DFT results

gaseous TeMe(iPr); PBE0-D3(BJ); closest Te-C separation between the central atom and its ligands: 2.137 angstrom; upper end of the range of central Te to ligand C distances: 2.165 angstrom; central Te atomic charge from intrinsic atomic orbitals: 0.24 e; central-atom Te charge from Bader charge analysis: 0.38 e